Computed values

[r2SCAN+rVV10] Sr₄LaAsSe₄ (space group P4₂/m), (120)-oriented surface: VBM depth below vacuum = 3.73 eV
[r²SCAN] AgCd₂BS₄ (space group I-42m), (102)-oriented surface: VBM depth below vacuum = 5.79 eV
[r²SCAN] Ag3Sc2V3O12 (space group Ia-3d), (110) surface: VBM depth below vacuum = 5.59 eV
[r²SCAN] dibarium trisilicate (space group P2₁/c), (001)-oriented surface: VBM depth below vacuum = 4.74 eV
[r²SCAN] AgSnF6 (space group P-1), (110) surface: VBM depth below vacuum = 9.39 eV
[r2SCAN+rVV10] ordered Ga₀.₂Al₀.₈N (space group R3m), (11-20)-oriented surface: VBM depth below vacuum = 5.75 eV
[r2SCAN+rVV10] rucklidgeite (PbBi₂Te₄), (0001)-oriented surface: VBM depth below vacuum = 5.66 eV
[r²SCAN] CaTa₂O₄ (space group Pmm2), (010)-oriented surface: VBM depth below vacuum = 2.25 eV
[r²SCAN] ordered In₀.₅Al₀.₅F₂ (space group I4/mcm), (001)-oriented surface: VBM depth below vacuum = 5.86 eV
[r2SCAN+rVV10] SrMg2N2 (space group P-3m1), (01-11) surface: VBM depth below vacuum = 3.07 eV
[r²SCAN] Tl10Sr12O17 (space group C2/m), (20-1) surface: VBM depth below vacuum = 5.31 eV
[r²SCAN] GeMo₂O₆ (space group Pbcn), (310)-oriented surface: VBM depth below vacuum = 5.59 eV
[r2SCAN+rVV10] Mg₁₇Sb₄Te₁₁ (space group Imm2), (010)-oriented surface: VBM depth below vacuum = 5.35 eV
[r²SCAN] zirconium(IV) nitride (space group Fd-3m), (100)-oriented surface: VBM depth below vacuum = 4.67 eV
[r2SCAN+rVV10] CaZnPbAs₂ (space group R-3m), (0001)-oriented surface: VBM depth below vacuum = 3.76 eV
[r2SCAN+rVV10] GaTeI (space group Pnma), (010)-oriented surface: VBM depth below vacuum = 5.98 eV
[r²SCAN] Sr₆Si₂O₉Te (space group Fm-3m), (110)-oriented surface: VBM depth below vacuum = 4.33 eV
[r²SCAN] Tl₇Sc₉O₂₄ (space group P-1), (111)-oriented surface: VBM depth below vacuum = 6.32 eV
[r²SCAN] beryllium pyrophosphate (space group Pnma), (010)-oriented surface: VBM depth below vacuum = 8.05 eV
[r2SCAN+rVV10] Ni₈PtGa₁₈S₃₆ (space group C2/m), (001)-oriented surface: VBM depth below vacuum = 4.07 eV
[r²SCAN] Na₃AlO₂(O₂) (space group Imma), (121)-oriented surface: VBM depth below vacuum = 3.63 eV
[r²SCAN] PbGd₂ZrO₇ (space group Imma), (010)-oriented surface: VBM depth below vacuum = 5.61 eV
[r²SCAN] Ba₃Ge₂S₂ (space group P2/c), (101)-oriented surface: VBM depth below vacuum = 2.77 eV
[r²SCAN] ordered LiMg₀.₃Zn₀.₇N (space group Pmn2₁), (010)-oriented surface: VBM depth below vacuum = 3.85 eV